First-principles data

Pt2GeSn in Pmmn, neutral Pt-on-Sn antisite, 32-atom cell / HSE06 / density of states within about 0.4 eV of the Fermi level: 0.334 states/eV per atom
A15 Mo3Al in Pm-3n, Pd substituting for Al, 1 in 8 / rMS-RPBEl / density of states within about 0.4 eV of the Fermi level: 0.507 states/eV per atom
Sn2GaNb5 in C2/c, monoclinic, neutral niobium vacancy (15-fold site), 32-atom cell / PBEsol / density of states within about 0.4 eV of the Fermi level: 0.647 states/eV per atom
CoTiSi in P-62m, hexagonal, cadmium incorporated on the silicon sublattice (next to 3 Co and 6 Ti), 1 in 9 / HSE06 (remark: doubtful: the average over energy may be far from the value at the Fermi level itself, and can even change the other way) / density of states within about 0.4 eV of the Fermi level: 0.352 states/eV per atom